DFT results

- K2NiF4-type Ca2SiO4, +3% biaxial strain in the (100) plane: r²SCAN E_strained − E_unstrained 17.92 meV/atom, mean in-plane stress σ∥ (positive = tensile) 8.848 GPa